First-principles data

With r²SCAN, we obtain for hexagonal Hf4Ta2GaC5 (P63/mmc, hexagonal) a ρ of 12.74 g/cm3, a decomposition energy (negative if stable) of 11 meV/atom, an atomization energy per atom of 7.78 eV/atom and an electronic density of states at the Fermi level N(EF) of 0.24 per eV per atom.

Calculations on In(101) [I4/mmm]/AgAlO2(10-10) [P63/mmc] with r2SCAN+rVV10 yield a shortest nearest-neighbour distance across the interface of 2.15 Å and an interface dipole potential step ΔV of -0.349 eV.

Calculations on LiF(100) [Fm-3m]/KCl(100) [Fm-3m] with r2SCAN+rVV10 yield a work of separation per unit area of 0.238 J/m^2, a shortest nearest-neighbour distance across the interface of 2.57 Å and an interface dipole potential step ΔV of 0.326 eV.

Calculations on R-3m Sb2Te2Se(0001) on Cmc21 Si2N2O(110) with r2SCAN+rVV10 with HSE06 band edges yield a valence band offset ΔEv (positive if lower in Si2N2O) of 1.83 eV and a conduction band offset ΔEc (positive if lower in Si2N2O) of -4.61 eV.

With r2SCAN+rVV10, we obtain for PdTe2(0001) [P-3m1]/MoTe2(0001) [P63/mmc], coincidence cell 2 a shortest nearest-neighbour distance across the interface of 3.60 Å and an interface dipole potential step ΔV of 0.292 eV.

With r2SCAN+rVV10, we obtain for Hf(0001) [P63/mmc]/Li3P(0001) [P63/mmc] (remark: this method failed a lab check: work of separation) a work of separation per unit area of 1.16 J/m^2.

Calculations on tetragonal Li2TaIr4Al (P4/mmm, tetragonal) with GGA-PBEsol yield a formation energy of -0.58 eV/atom.

With r2SCAN+rVV10 with HSE06 band edges, we obtain for BaSrTi2O6(100) [I4mm] [perovskite (110)] on a CdTe(110) [F-43m] substrate a valence band offset ΔEv (positive if lower in CdTe) of -2.29 eV and a conduction band offset ΔEc (positive if lower in CdTe) of -0.277 eV.

Calculations on ZrSiO4(110) [I41/amd] on an YPO4(110) [I41/amd] substrate, coincidence cell 2 with r2SCAN+rVV10 with HSE06 band edges yield a valence band offset ΔEv (positive if lower in YPO4) of 0.0174 eV and a conduction band offset ΔEc (positive if lower in YPO4) of -1.36 eV.

With r2SCAN+rVV10, we obtain for MgBr2(0001) [P-3m1]/GaP(110) [F-43m], coincidence cell 3 a work of separation per unit area of 0.168 J/m^2, a shortest nearest-neighbour distance across the interface of 3.57 Å and an interface dipole potential step ΔV of -0.123 eV.

Calculations on tetragonal Mg6Zn2TeSe2S5 (P-4m2, tetragonal) with r²SCAN yield a magnetic moment per atom of 0.00 μB/atom.

With r2SCAN+rVV10, we obtain for ZrO2(101) [P42/nmc]/HfS2(0001) [P-3m1] a work of separation per unit area of 0.426 J/m^2, a shortest nearest-neighbour distance across the interface of 3.13 Å and an interface dipole potential step ΔV of 0.675 eV.